Computed values

Compound  Case  Method  Remark  Result
GaSb(110) surface without adsorbates  reaction Bi (adatom) + Sb (top layer) → Bi (top layer) + Sb (adatom) (an adatom's exchange into the top layer), surface cell area 1.58 nm²  transition-state theory on r²SCAN+rVV10  not checked against measurements  log10 of the rate constant in s⁻¹ at 400 °C 5.5; log10 of the rate constant in s⁻¹ at 550 °C 6.8; log10 of the rate constant in s⁻¹ at 700 °C 7.7
Si(001)-(2×1)-H surface with the in-plane lattice strained +3.0% from its unstrained value  reaction H* + H* → H2(g) (recombinative desorption) at the two atoms of one dimer (Si-H and Si-H), surface cell area 2.51 nm²  transition-state theory on HSE06-D3(BJ)//r²SCAN+rVV10 with a ωB97M-V cluster correction  r2SCAN+rVV10 missed its lab check on barriers  log10 of the rate constant in s⁻¹ at 400 °C -7.4; log10 of the rate constant in s⁻¹ at 600 °C -2.6; log10 of the rate constant in s⁻¹ at 800 °C 0.4; log10 of the rate constant in s⁻¹ at 1000 °C 2.5
adsorbate-free Mo(110)  reaction TiCl3* → TiCl2* + Cl* (further dissociation; following TiCl4 → TiCl3* + Cl*; the grafted Ti is bonded to three Mo of the surface), surface cell area 1.12 nm²  transition-state theory on r²SCAN+rVV10  not checked against measurements  log10 of the rate constant in s⁻¹ at 100 °C 11.5; log10 of the rate constant in s⁻¹ at 200 °C 11.6; log10 of the rate constant in s⁻¹ at 300 °C 11.7; log10 of the rate constant in s⁻¹ at 400 °C 11.8
α-cristobalite SiO2(101) with 4.9 single silanols per nm²  etch step (*O)3Si(OH) + HF(g) + MeOH(g) → (*O)3SiF + CH3OH(g) + H2O(g) (HF replacing OH, with MeOH as the proton's relay), 1.63 nm² cell  transition-state theory on ωB97M-V//r²SCAN+rVV10 with a CCSD(T) cluster correction  r2SCAN+rVV10 missed its lab check on barriers; the products lie above the transition state  lg(k/s⁻¹) at 25 °C, reactant already adsorbed -5.5; lg(k/s⁻¹) at 250 °C, reactant already adsorbed 1.8; lg(k/s⁻¹) at 600 °C, reactant already adsorbed 5.7
amorphous AlOF  ligand transfer F* + Hacac → acac* + HF, which hands acac to a top Al atom (originally bonded to 4 F and 2 O), 1.39 nm² cell  transition-state theory on rev-vdW-DF2//r²SCAN+rVV10  r2SCAN+rVV10 missed its lab check on barriers; a higher saddle may lie on the way; a lower path may exist; one site of one small amorphous model; the barrier may be largely the molecule's release from another site; the starting site has a lower form  lg(k/s⁻¹) at 150 °C, reactant already adsorbed -10.7; lg(k/s⁻¹) at 250 °C, reactant already adsorbed -6.2; lg(k/s⁻¹) at 350 °C, reactant already adsorbed -3.2
2×1-reconstructed clean Si(001) surface at +3.0% biaxial in-plane strain  reaction As (adatom) + Si (top layer) → As (top layer) + Si (adatom) (an adatom's exchange into the top layer), surface cell area 2.51 nm²  transition-state theory on r²SCAN+rVV10  not checked against measurements; a bare dimer is flat rather than buckled in some state; a structure isn't fully relaxed; its electronic state is in doubt; on this stretched face a flat dimer may be lower  log10 of the rate constant in s⁻¹ at 400 °C 4.5; log10 of the rate constant in s⁻¹ at 600 °C 6.5; log10 of the rate constant in s⁻¹ at 800 °C 7.7; log10 of the rate constant in s⁻¹ at 1000 °C 8.6
otherwise H-saturated Si(110)  reaction I* + H* → HI(g) (recombinative desorption) at two bonded surface atoms (Ge-I and Ge-H), surface cell area 1.25 nm²  transition-state theory on r²SCAN+rVV10  this method missed its lab check on barriers; the products lie above the transition state  log10 of the rate constant in s⁻¹ at 400 °C -1.5; log10 of the rate constant in s⁻¹ at 600 °C 1.9; log10 of the rate constant in s⁻¹ at 800 °C 4.1; log10 of the rate constant in s⁻¹ at 1000 °C 5.6
HfF$_4$ (100) with one HfF$_4$ unit added  ligand transfer F* + Hhfac → hfac* + HF, which hands hfac to the added Hf atom (originally bonded to 6 F), surface unit cell of 1.52 nm²  transition-state theory on HSE06-D3(BJ)//r²SCAN+rVV10  r2SCAN+rVV10 missed its lab check on barriers; a lower path may exist; the products lie above the transition state  lg(k/s⁻¹) at 150 °C, reactant already adsorbed 3.8; lg(k/s⁻¹) at 250 °C, reactant already adsorbed 5.5; lg(k/s⁻¹) at 350 °C, reactant already adsorbed 6.7
clean Ge(001) 2×1  reaction B (second layer) + Ge (top layer) → B (top layer) + Ge (second layer) (direct exchange between the top two layers; the two bonded atoms swap places directly, with no adatom or vacancy to help), surface cell area 2.56 nm²  transition-state theory on HSE06-D3(BJ)//r²SCAN+rVV10  not checked against measurements; a bare dimer is flat rather than buckled in some state  log10 of the rate constant in s⁻¹ at 300 °C -5.8; log10 of the rate constant in s⁻¹ at 400 °C -2.9; log10 of the rate constant in s⁻¹ at 500 °C -0.7
hydroxylated m-ZrO$_2$($\bar{1}$11) with 4.5 bridging OH groups per nm²  reaction O-Zr(NMe2)3* → O-Zr(NMe2)(NMeCH2)* + HNMe2 (hydrogen transfer between ligands; following O-H* + Zr(NMe2)4 → O-Zr(NMe2)3* + HNMe2; the grafted Zr is bonded to two O of the surface), surface cell area 1.33 nm²  transition-state theory on r²SCAN+rVV10  not checked against measurements; the products lie above the transition state  log10 of the rate constant in s⁻¹ at 100 °C -7.4; log10 of the rate constant in s⁻¹ at 200 °C -3.2; log10 of the rate constant in s⁻¹ at 300 °C -0.4; log10 of the rate constant in s⁻¹ at 400 °C 1.5
β-Si$_3$N$_4$(0001) surface with 6.0 NH$_2$/nm² and 6.0 NH/nm²  reaction N-H* + AlCl3 → N-AlCl2* + HCl (first ligand exchange), surface cell area 1.50 nm²  transition-state theory on RPBE//r²SCAN+rVV10  r2SCAN+rVV10 missed its lab check on barriers; the products lie above the transition state; the saddle may be that of another motion  common logarithm of the rate constant in s⁻¹ for the adsorbed reactant to cross the barrier at 100 °C -5.7; common logarithm of the rate constant in s⁻¹ for the adsorbed reactant to cross the barrier at 200 °C -1.7; common logarithm of the rate constant in s⁻¹ for the adsorbed reactant to cross the barrier at 300 °C 0.9; common logarithm of the rate constant in s⁻¹ for the adsorbed reactant to cross the barrier at 400 °C 2.7
Cu(100) at a terrace loading of 5.9 Cl/nm²  etch step *CuCl + *Cl → CuCl2(g) (the Cu is an adatom, and takes Cl from the terrace), surface unit cell of 1.01 nm²  transition-state theory on r²SCAN+rVV10  not checked against measurements; the products lie above the transition state  log10 of the rate constant for crossing the barrier (in s⁻¹) at 25 °C 11.5; log10 of the rate constant for crossing the barrier (in s⁻¹) at 250 °C 12.1